First-principles data

* a Σ7(123) grain boundary in Mo, second form, with C in hole 1 and C for its tight atom: r²SCAN (VASP, on a learned potential's structure, coarse mesh) ΔE_seg per defect -1.72 eV